Calculated properties

formula & symmetry & case & theory & remark & result \\
\hline
(0001) surface of β-Si3N4 bearing 6.0 NH2 and 6.0 NH per square nanometer & - & band of the rock of NH2 bonded to Hf (one mode per cell) at the reacting site after the step N-Hf(NH2)(NEtMe)2* + NH3 → N-Hf(NH2)2(NEtMe)* + HNEtMe (earlier: Hf(NEtMe)4 binds at N-H and loses NEtMe as HNEtMe, then NH3 replaces the grafted group's NEtMe with NH2, releasing HNEtMe), 1.5 nm² cell & rev-vdW-DF2 & such values missed their lab check in r2SCAN+rVV10; the product may have lower forms; less sure, as it couples to atoms that were held & wave number (harmonic) 498 1/cm \\
α-quartz SiO2(0001) with 9.7 geminal silanols per nm² & - & gain peak (mostly the O-H stretch of hydrogen-bonded OH bonded to Hf and Si) in the infrared difference spectrum (after less before, reacting groups only, field normal to the surface, 20 cm-1 line width) of the step O-H* + HfCl4 → O-HfCl3* + HCl, 1.4 nm² cell & r2SCAN+rVV10 & such values missed their lab check in r2SCAN+rVV10; the product may have lower forms & wave number (harmonic) 3271 1/cm \\
hafnium dioxide & Pca21 & titanium incorporated on the hafnium sublattice next to the hydrogen interstitial, charge +1, C1 symmetry, local vibrational mode: the 3rd highest of 3, a bend or wag of H across its bond to O & RPBE at r2SCAN's lattice & - & wave number within the harmonic approximation 832 1/cm \\
hexagonal gallium mononitride & - & scandium incorporated on the gallium sublattice next to silicon incorporated on the gallium sublattice, charge +1, C1 symmetry, local vibrational mode: the 2nd highest of 7, mainly a stretch of N-Si & DFT-r2SCAN & - & wave number within the harmonic approximation 790 1/cm; harmonic frequency with the defect's ²⁸Si replaced by ³⁰Si 784 1/cm; harmonic LVM frequency for ¹⁵N instead of ¹⁴N at one nitrogen located 1.77 Å from the defect silicon 776 1/cm \\
2H-MoS2 & P63/mmc & O on S's site next to O on S's site, 2H polytype, at the measured lattice, charge 0, D3h symmetry, local vibrational mode: the 3rd highest of 4, shared by the defect's O and O, 2-fold degenerate & DFT-r2SCAN & may lie within the host's longitudinal optical band & wave number within the harmonic approximation 491 1/cm \\
Si(100)-(2×1), with one OH and one H on each dimer, and every OH on the same side of the row & - & band of the Si-O stretch of O bonded to Mo and Si (mixed with the symmetric Mo-O stretch of O bonded to Mo and Si; the higher in wavenumber of 2 such; one mode per cell) at the reacting site after the step O-H* + O-MoO2Cl* → (O)2MoO2* + HCl (earlier: MoO2Cl2 binds at O-H and loses Cl as HCl), 1.2 nm² cell & DFT-PBEsol & the product may have lower forms & wave number (harmonic) 816 1/cm \\
α-Al2O3(0001) (hydroxylated, bridging OH: 15.3 nm⁻²) & - & band of the Al-O stretch of OH bonded to two Al (the higher in wavenumber of 2 such; one mode per cell) at the reacting site after the step O-SiMe3* + TiCl4 → O-TiCl3* + SiMe3Cl (earlier: SiMe3(NMe2) binds at O-H and loses NMe2 as HNMe2), 1.4 nm² cell & rev-vdW-DF2 & such values missed their lab check in r2SCAN+rVV10; the product may have lower forms; less sure, as it couples to atoms that were held & wave number (harmonic) 685 1/cm \\
zinc-blende aluminium arsenide & - & oxygen incorporated on the arsenic sublattice next to oxygen incorporated on the arsenic sublattice, charge +2, C2v symmetry, local vibrational mode: the 7th highest of 10 found about its light atoms, in a phonon gap & DFT-r2SCAN & its lab check passed, but had no case like this; further local modes may be missing & wave number within the harmonic approximation 270 1/cm; ω_harm (¹⁸O substituted for ¹⁶O at both defect O atoms) 263 1/cm \\
wurtzite zinc monoxide & P63mc & nitrogen incorporated on the oxygen sublattice next to silicon incorporated on the zinc sublattice, charge +1, Cs symmetry, local vibrational mode: the 4th highest of 10 & DFT-r2SCAN & its lab check passed, but had no case like this & wave number within the harmonic approximation 750 1/cm; harmonic frequency with the defect's ²⁸Si replaced by ³⁰Si 747 1/cm; harmonic wavenumber after ¹⁴N → ¹⁵N isotopic substitution at the defect N atom 748 1/cm \\
a-InGaZnO4 terminated by OH at an areal density of 6.9 nm⁻² & - & band of the bend of OH bonded to Ga and In (the lower in wavenumber of 2 such; one mode per cell) at the reacting site after the step O-Si(SiCl3)Cl2* + H2O → O-Si(SiCl3)Cl(OH)* + HCl (earlier: Si2Cl6 binds at O-H and loses Cl as HCl; SiCl3 = trichlorosilyl), 1.2 nm² cell & r2SCAN+rVV10 & such values missed their lab check in r2SCAN+rVV10; one small patch, and a learned potential made the glass; the product may have lower forms & wave number (harmonic) 490 1/cm \\
zinc-blende gallium monoarsenide & - & nitrogen incorporated on the arsenic sublattice next to the hydrogen interstitial, charge 0, C3v symmetry, local vibrational mode: the 3rd highest of 4, 2-fold degenerate & PBEsol at r2SCAN's lattice & - & harmonic vibrational frequency (64-site supercell, single k-point) 440 1/cm \\
clean (111) surface of iridium & - & band of the antisymmetric Si-F stretch of F bonded to Si (the higher in wavenumber of 2 such; one mode per cell) at the reacting site before the step F* + SiF3* → SiF4 (earlier: SiF4 dissociates at its bond to F), 1.0 nm² cell & rev-vdW-DF2 & such values missed their lab check in r2SCAN+rVV10 & wave number (harmonic) 896 1/cm \\
2H-aluminium nitride & - & silicon incorporated on the aluminum sublattice next to the nitrogen self-interstitial, charge +1, Cs symmetry, local vibrational mode: the 2nd highest of 2, mostly of atoms other than the defect's N and Si, in a phonon gap & HSE06 at r2SCAN's lattice & its lab check passed, but had no case like this & wave number within the harmonic approximation 605 1/cm \\
bare Ru(0001) & - & band of the antisymmetric deformation of CH3 bonded to N (mixed with the umbrella of CH3 bonded to N; the higher in wavenumber of 2 such; 2 modes per cell) at the reacting site before the step NMe2* → NMe* + CH3* (earlier: NMe2 is adsorbed alone), 1.0 nm² cell & r2SCAN+rVV10 & such values missed their lab check in r2SCAN+rVV10 & intensity-weighted band center in the harmonic approximation 1489 1/cm; ν̃_harm with H replaced by ²H 1123 1/cm \\
HfZrO4 & Pc & C on O's site next to Mg on Hf's site, polar orthorhombic phase, Hf and Zr in alternate (001) planes, charge -1, at a 3-fold site of O, C1 symmetry, local vibrational mode: the only one, mainly a stretch of O-C & HSE06 at r2SCAN's lattice & its lab check passed, but had no case like this & wave number within the harmonic approximation 1056 1/cm \\
hexagonal lanthanum(III) oxide & - & hydrogen interstitial next to the oxygen self-interstitial, charge +1, at a 6-fold site of O, C1 symmetry, local vibrational mode: the 4th highest of 4, a bend or wag of H across its bond to O & DFT-r2SCAN & may lie within the host's longitudinal optical band & wave number within the harmonic approximation 570 1/cm \\